Computed values

Within optB88-vdW//rev-vdW-DF2, Co(Me-amd)2 adsorbed on Si-terminated CoSi2(111) precovered with 6.1 Co per nm² (1.49 nm² cell, Me-amd: N,N'-dimethylacetamidinate) (remark: the same calculation in rev-vdW-DF2 missed its lab check on clean surfaces) is found to have a ΔE_ads (negative for stable adsorption) of -4.14 eV.
Within DFT-r2SCAN, an O atom (bonded to 4 In; to 3 In without the defect; 2.79 Å from the defect) at interstitial H (charge -1; as H on metal; nearest metals In at 1.9 Å, In at 2.0 Å, Zn at 2.7 Å, In at 3.2 Å and In at 3.4 Å) in amorphous ternary oxide containing indium and zinc in a mole ratio of 5 to 1 (remark: such values missed their lab check; a learned potential made the glass; usually not the lowest form at this charge) is found to have a ¹⁷O quadrupole coupling constant (C_Q) of -3.23 MHz and an electric field gradient asymmetry parameter of 0.76.
Within r2SCAN molecular dynamics, a recoiling Mg atom in MgO [Fm-3m] (primary knock-on atom with 6 bonds to O, initial velocity along [-1 -0.88 -0.23], 42° from head-on with a bonded neighbor, aimed 0.6 Å wide of the Mg atom 2.9 Å ahead, 184-atom system at 0 K) (remark: this method missed its lab check in oxides; may depend on the cell's size, as an interstitial ended nearer an image of its vacancy) is found to have a TDE for any surviving defect of 70.8 eV and a displacement threshold energy Ed for creating a Frenkel pair of any atom of 70.8 eV.
Within DFT-r2SCAN, a single F atom inserted into amorphous Ru37Ta37N26 (in one cell, at the highest saddle of the easiest endless path, with nearby atoms Ta 2.09, Ta 2.17, N 2.40 Å away) (remark: a learned potential made the glass; no mode is imaginary here, as the unstable one also moves the host) is found to have a fluorine vibrational wavenumber in the fixed host (lowest of three modes) of 261 1/cm, a second-highest of the three vibrational frequencies of F in the frozen host of 334 1/cm and a highest of the three F vibrational frequencies with host atoms fixed of 451 1/cm.